DFT results

compound & system & method & shortest N-Ru distance (adsorbate N, surface Ru) [angstrom] & intra-adsorbate N–H bond length [angstrom] \\
\hline
NH2 adsorbed on Ru(0001) precovered with 9.8 CO per nm² & 1.02 nm² cell & rev-vdW-DF2 & 2.08 & 1.03 \\